- TiIr5 (Cmmm), neutral Ir vacancy (site 3 of 3), 36-atom cell, Ir-rich: PET-OMat-S (machine-learned potential) formation energy E_f 2.34 eV
- monoclinic ordered In1.5Al0.5Se3 (Cm): r2SCAN+rVV10 calculated largest eigenvalue gap in the neighborhood of the Fermi level 0.658 eV, calculated electronic gap between occupied and empty levels 0.658 eV